DFT results

At the DFT-LDA level, chalcopyrite ZnGeSb2 [I-42d] (+3% biaxial strain in the (001) plane) shows a lowest optical phonon at the zone centre (negative if imaginary) of 53.19 cm⁻¹.